With HSE, we obtain for Tl$_{5}$SrTiNbSe$_{8}$ (space group P2$_{1}$2$_{1}$2) a theoretical minimum direct band gap of 2.56 eV and a theoretical E$_{g}$ (with SOC) of 2.28 eV. Calculations on MgGaSiAs$_{3}$ (space group Cc) with HSE yield a theoretical minimum direct band gap of 1.23 eV. Calculations on AgIn2SbTe2 (space group I-4m2) with HSE yield a theoretical minimum direct band gap of 0.50 eV. Calculations on Ba$_{2}$HgF$_{6}$ (space group P$\bar{3}$m1) with r2SCAN0 yield a theoretical minimum direct band gap of 6.39 eV, a ρ$_{calc}$ of 6.69 g/cc and an energy above the convex hull of competing phases of 55 meV atom⁻¹. Calculations on K$_{2}$CdGeSe$_{2}$S$_{2}$ (space group Fmm2) with r2SCANh yield a theoretical minimum direct band gap of 3.23 eV, a theoretical E$_{g}$ (with SOC) of 3.10 eV, a ρ$_{calc}$ of 3.84 g/cc and an energy above the convex hull of competing phases of 14 meV atom⁻¹. Calculations on Ba2LaNbO6 (space group P21/c) with HSE yield a theoretical minimum direct band gap of 4.68 eV. When ScBO3 (R-3c) is measured, the density is 3.45 g/cm³ (calcite type). Calculations on calcite-type scandium orthoborate with HSE yield a theoretical minimum direct band gap of 6.29 eV, a ρ$_{calc}$ of 3.44 g/cc and an energy above the convex hull of competing phases of -20 meV atom⁻¹. With HSE, we obtain for ZnBeSi$_{2}$N$_{4}$ (space group Pc) a theoretical minimum direct band gap of 6.09 eV and a ρ$_{calc}$ of 4.15 g/cc.